{"compound": "clean W(110)", "system": "surface W atom (bonded to 10 W, and to Cl of the adsorbate; level with the adsorbate-free surface's top heavy atom; one of 4 alike) beside reacted BCl3 (split into BCl (on W) and 2 × Cl (on W)), surface coverage 0.88 nm⁻²", "method": "r2SCAN ΔSCF on r2SCAN+rVV10 geometries", "remark": "its lab check passed, but had no case like this; other products may be lower", "core-level W 4f7/2 binding energy (from the Fermi level, calibrated to one measured line) [eV]": 31.21, "core-level W 4f7/2 binding-energy shift (relative to the substrate's own line) [eV]": -0.18, "initial-state part of the W 4f7/2 shift (relative to the substrate's own line) [eV]": -0.02, "final-state (screening) part of the W 4f7/2 shift (relative to the substrate's own line) [eV]": -0.16}